First-principles data

compound; symmetry; theory; binding energy of a hydrogen-like acceptor [meV]; orbital radius of a hydrogen-like acceptor [Å]; binding energy of a hydrogen-like donor [meV]; orbital radius of a hydrogen-like donor [Å]; static permittivity that screens a point charge
ordered Cs0.5Rb0.5H; P4/mmm, No. 123; r2SCAN+rVV10; 84.44; 7.8; 63.67; 10.2; 10.9
cubic barium metastannate; Pm-3m, No. 221; r2SCAN+rVV10; 152.72; 3.0; 10.64; 38.4; 17.6
CaSnSe2; R-3m, No. 166; r2SCAN+rVV10; 2.60; 68.2; 2.56; 70.2; 41.0